DFT results

r2SCAN predicts that D03 Fe₃Ga (Fm3̄m) has a strain at the best match to MgO(001) that keeps its symmetry of 2.6 %, a smallest cell that fits MgO(001) within 2% of 150 Å², a strain at the best simple match to MgO(001) that keeps its symmetry of 2.6 % and a strain at the best simple match to MgO(001) of 2.6 %. r2SCAN+rVV10 gives Fm-3m Au(100) on Fm-3m NaCl(100) a shortest distance across of 3.02 Å and an interface dipole of 0.955 eV. r2SCAN+rVV10 with HSE06 band edges predicts that the aragonite-type lanthanum borate (101)/α-CdP₂ (010) interface has a valence offset (film less substrate) of -3.36 eV and a conduction offset (film less substrate) of 1.26 eV. r2SCAN predicts that hexagonal ErIr₃B₂ (P6/mmm) (remark: 4f moments left out) has a net moment of 0.0 μB per atom. r2SCAN+rVV10 with HSE06 band edges gives the rock-salt lithium fluoride (100)/cubic strontium sulfide (100) interface a valence offset (film less substrate) of -4.66 eV and a conduction offset (film less substrate) of 3.78 eV. r2SCAN+rVV10 predicts that an orthorhombic palladium monogermanide (111)/hexagonal niobium diboride (0001) junction has a work of separation of 4.10 J/m², a shortest distance across of 2.55 Å and a contact potential of 0.108 eV. r2SCAN+rVV10 gives a bcc tantalum (100)/cubic calcium oxide (100) junction a shortest distance across of 2.18 Å and an interface dipole of 3.29 eV. r2SCAN+rVV10 with HSE06 band edges predicts that the orthorhombic platinum dioxide (110)/monoclinic Zn₃Mo₂O₉ (102̄) interface has a valence offset (film less substrate) of 0.382 eV and a conduction offset (film less substrate) of -1.91 eV. r2SCAN+rVV10 with HSE06 band edges predicts that Pnma YF3(101) on P63/mmc YSF(0001) has a valence offset (film less substrate) of -3.80 eV and a conduction offset (film less substrate) of 2.98 eV. r2SCAN+rVV10 with HSE06 band edges gives the palmierite-type barium orthovanadate (011̄5)/rhombohedral Ba₃As₂O₈ (011̄5) interface, fit 2 a valence offset (film less substrate) of 0.208 eV and a conduction offset (film less substrate) of -0.720 eV. r2SCAN+rVV10 predicts that I41/amd Mo2N(001) on Pm-3m BaZrO3(100) (remark: this method failed a lab check: work of separation) has a work of separation of 2.96 J/m². r2SCAN predicts that LaSn on amorphous Al2O3 (remark: a learned potential made the glass) has a work function of the parted electrode of 2.52 eV and a unrelaxed work of separation of 2.13 J/m². r2SCAN+rVV10 with HSE06 band edges predicts that P-3m1 MgCl2(0001) on I-42d AgAlTe2(101) has a valence offset (film less substrate) of -3.43 eV and a conduction offset (film less substrate) of 1.61 eV. r2SCAN+rVV10 gives a cubic gallium antimonide (110)/cubic lead telluride (100) junction a work of separation of 0.321 J/m², a shortest distance across of 2.72 Å and an interface dipole of 0.469 eV. r2SCAN+rVV10 with HSE06 band edges predicts that the zircon-type hafnium silicate (101)/cubic carbon (100) interface has a valence offset (film less substrate) of -2.69 eV. r2SCAN+rVV10 gives a tetragonal Nb₃Si (100)/CsCl-type YbIn (100) junction a work of separation of 2.89 J/m², a shortest distance across of 2.72 Å and a contact potential of -0.503 eV. r2SCAN+rVV10 gives a cubic cadmium fluoride (110)/monoclinic indium tantalate (110) junction a work of separation of 2.11 J/m², a shortest distance across of 2.15 Å and an interface dipole of -0.730 eV. r2SCAN+rVV10 gives a cubic silicon (110)/rhombohedral lanthanum aluminate (101̄4) junction a work of separation of 2.07 J/m², a shortest distance across of 1.75 Å and an interface dipole of 2.46 eV. r2SCAN+rVV10 with HSE06 band edges predicts that Pna21 ZnSiN2(010) on F-43m GaP(110) has a valence offset (film less substrate) of -1.59 eV and a conduction offset (film less substrate) of 1.07 eV. r2SCAN+rVV10 predicts that a cubic strontium fluoride (110)/tetragonal barium calcium tungstate (112) junction has a work of separation of 1.20 J/m², a shortest distance across of 2.30 Å and an interface dipole of -0.226 eV. r2SCAN+rVV10 with HSE06 band edges gives I4/mmm NbPd3(101) on P63/mmc BN(0001) (remark: this method failed a lab check: a barrier's change between two metals on one substrate) an electron barrier of 1.84 eV and a hole barrier of 3.67 eV. r2SCAN+rVV10 gives an orthorhombic AgCu₂PS₄ (010)/cubic lead titanate (100) junction a work of separation of 0.520 J/m², a shortest distance across of 1.97 Å and an interface dipole of 0.293 eV. r2SCAN+rVV10 with HSE06 band edges predicts that a cubic hafnium carbide (100)/cubic calcium oxide (100) Schottky contact, fit 2 (remark: this method failed a lab check: a barrier's change between two metals on one substrate) has an electron barrier of 2.78 eV and a hole barrier of 2.54 eV. r2SCAN+rVV10 predicts that orthorhombic HoPtAl (Pnma) (partner: Mg(0001)) has a work of adhesion to Mg(0001) by r2SCAN+rVV10 of 1.82 J/m², a wetting ratio with Mg(0001) by r2SCAN+rVV10 of 1.29 and an energy of the interface with Mg(0001) by r2SCAN+rVV10 of 0.52 J/m².